Simulation summary

When tetragonal CdLi2SiSe4 (P-42_1m) is calculated with r²SCAN, the fixed-lattice temperature coefficient of the bandgap dE_g/dT around 300 K using r2SCAN phonons is -0.913 meV/K.